Calculated properties

orthorhombic InAt (space group Cmcm) by r2SCAN shifted to the HSE06 gap+SOC -> n (E ∥ a, λ = 589 nm) 4.38, refractive index nb at 589 nm 4.42, real part of the refractive index for E ∥ c at 589 nm 4.72
monoclinic C8H14INO2Si (space group P2_1) by r2SCAN+rVV10 shifted to the HSE06 gap -> refractive index nb at 589 nm 1.67, refractive index n at 51° from [100] (λ = 589 nm) 1.74, principal index of refraction at λ = 589 nm with vibration direction 39° from c 1.82